{"compound": "Zr12C6As2PSe3", "space_group": "P-62m", "method": "HSE", "ΔHf [eV/atom]": -1.30}